DFT results

1. HCOO(ads) → CO2(ads) + H(ads) on Rh(111) at a CO precoverage of 6.0 nm⁻², 1.01 nm² cell: optB88-vdW//rev-vdW-DF2 (remark: the same calculation in rev-vdW-DF2 missed its lab check on clean surfaces' barriers; the barrier may be too high, as the path starts above the reactants' lowest state) reaction barrier measured from the adsorbed reactant 1.15 eV, transition-state energy relative to the separately adsorbed products 1.02 eV, change in transition-state energy from the clean surface, with both energies relative to the gas 0.09 eV
2. OH-terminated amorphous SiO2 (4.1 OH nm⁻²), hexanethiol adsorbed, 1.45 nm² cell, gas at 10 Pa: transition-state theory on ωB97M-V//r²SCAN+rVV10 (remark: not checked against measurements; one patch of a glass that a learned potential made; the slab has a lower form) common logarithm of the fraction of sites occupied by the intact molecule at equilibrium at 250 °C, disregarding reactions -4.6
3. EI fragmentation of gaseous Ag(OH) to Ag⁺ (Ag(OH) + e⁻ → Ag⁺ + OH + 2e⁻): r²SCAN-D4//ωB97X-D3(BJ) (remark: not checked against measurements) reaction threshold energy from thermochemistry at 0 K 10.11 eV
4. gaseous TiOBr, name: bromooxotitanium: binary-encounter-Bethe (BEB) theory on Hartree-Fock orbitals with an ωB97M-V threshold (remark: not checked against measurements; its ionization threshold is unsure; Hartree-Fock's electronic state may differ from DFT's) total ionization cross section at an incident electron energy of 70 eV 9.11 Å², total ionization cross section at an incident electron energy of 100 eV 8.82 Å², total ionization cross section at an incident electron energy of 200 eV 7.04 Å², total ionization cross section at an incident electron energy of 500 eV 4.18 Å², total ionization cross section at an incident electron energy of 1000 eV 2.55 Å²
5. gaseous TeS2, name: tellurium disulfide: ωB97X-D3(BJ) q_Hirshfeld(Te) 0.40 e, Hirshfeld charge per S atom -0.20 e
6. wurtzite AlN with Zn on 16.7% of the cation sites and Zr on 16.7% of the cation sites, (0001) film at +3% biaxial strain, one quasi-random Al32Zn8Zr8N48 cell: PBEsol (remark: the same calculation in r2SCAN+rVV10 missed its lab check) thickness coupling coefficient kt² 26.1 %
7. AlN(10-10) (clean surface), etch step *AlCl + HCl(g) → *AlCl-Cl + H (on 1 N) (HCl splitting its H-Cl bond; once the site has reacted with 1 HCl), 0.93 nm² cell: r²SCAN+rVV10 (remark: not checked against measurements) pre-reaction adsorption energy (negative = favorable) -0.96 eV
8. second transition state in the aqueous cleavage of the Si-Si bond of Si(SiH3)F2-SiH3 (a cluster model of silicon) by HF2⁻, 3 further explicit waters, etchant at 1 mol/L, associative path; at this point: Si-F forms and H transfer: B3LYP-D4/C-PCM length of the Si–Si bond to the leaving group 2.379 Å, magnitude of the imaginary frequency ν‡ 210 1/cm, incipient Si–F bond length 2.255 Å, entering group–reaction centre–leaving group angle 179 °
9. aqueous-phase Ge–F scission of Ge(OH)3-F by H3PO4, 3 further explicit waters, etchant at 1 mol/L, associative path: ωB97M-V/SMD//B3LYP-D4 (remark: this method missed its lab check; the change with temperature is unreliable) ΔG‡(80 °C, largest rise from reactants or any earlier minimum) 53.2 kJ/mol, log₁₀(k_TST/s⁻¹) per bond (80 °C, [etchant] = 1 M) 5.0, ΔG‡(160 °C, largest rise from reactants or any earlier minimum) 71.5 kJ/mol, log₁₀(k_TST/s⁻¹) per bond (160 °C, [etchant] = 1 M) 4.3
10. amorphous In-Ga-Zn oxide (In:Ga:Zn = 1:1:2), Ga atom (neighbours O at 1.78, 1.82, 1.87 and 2.03 Å; nearest metal Zn at 2.90 Å; 4.48 Å from the defect) at interstitial H (charge 0; as H on metal; nearest metals Zn at 1.6 Å, Zn at 2.1 Å, Zn at 2.8 Å, Zn at 3.2 Å and In at 3.3 Å): r²SCAN (remark: a learned potential made the glass; the structure isn't a minimum in HSE06; this method's Ga and In couplings were 30 to 70% too small in two measured radicals; the isotropic part lacks core polarization; this form is never the stable one in HSE06) ⁶⁹Ga Fermi-contact hyperfine constant 40.6 MHz, ⁶⁹Ga principal hyperfine coupling (smallest in magnitude) 35.1 MHz, ⁶⁹Ga HFC tensor principal value of intermediate magnitude 36.3 MHz, gallium-69 principal hyperfine parameter A of largest magnitude 50.4 MHz
11. amorphous phase of In-Ga-Zn-O with 3:1:2 cation stoichiometry, O atom (bonded to 3 In and 1 Ga at 2.02 to 2.22 Å), defect-free, quenched sample 3: r²SCAN with semicore states (remark: such values missed their lab check; a learned potential made the glass) ¹⁷O C_Q -1.63 MHz
12. gas-phase reaction InMe3(NH2Me) → InMe3 + MeNH2: a collision-limit estimate on ωB97M(2)//PBE0-D3(BJ) (remark: not checked against measurements) log10 of the upper-bound first-order rate constant (s⁻¹) in the high-pressure limit at 200 °C 9.8, log10 of the upper-bound first-order rate constant (s⁻¹) in the high-pressure limit at 300 °C 11.2, log10 of the upper-bound first-order rate constant (s⁻¹) in the high-pressure limit at 400 °C 12.2
13. a-InZnO (In:Zn = 1:3), Zn atom (bonded to 5 O at 1.97 to 2.19 Å), defect-free, quenched sample 4: HSE06 on r²SCAN geometries (remark: such values missed their lab check; a learned potential made the glass) ⁶⁷Zn C_Q 21.1 MHz
14. carbon (No. 227), substitutional Cl atom (Cl_C), charge +1: HSE06 (remark: from a small supercell, whose images affect the defect strongly) Cl–C distance to the 3 nearest C neighbors 1.72 Å, longitudinal force constant ΦL(Cl–C) for the 3 C atoms nearest to Cl 10.3 eV/Å², 4th shortest Cl–C interatomic distance 2.01 Å, k_stretch(Cl–C) for the 4th nearest C 10.1 eV/Å²
15. aqueous conversion of [TaCl2(OH)3(H2O)] (octahedral, singlet) to [TaOCl2(OH)(H2O)2] (octahedral, singlet), balanced by liquid water: ωB97M-V/SMD//B3LYP-D4 with no outer waters (remark: not checked against measurements) standard Gibbs energy change at 25 °C 8.7 kJ/mol
16. Ga-substituted m-phase Hf0.5Zr0.5O2 (P21/c) with a Ga cation fraction of 6.25% and a compensating O-vacancy fraction of 1.56%, stress-free, one quasi-random Hf15Zr15Ga2O63 cell: PBEsol mean strain-clamped static permittivity, electronic plus ionic 19.3, smallest eigenvalue of the static εr tensor at zero strain change 16.2, ε2^S (static, ε1^S ≤ ε2^S ≤ ε3^S, principal values) 20.0, ε_max^S (static, largest principal value) 21.6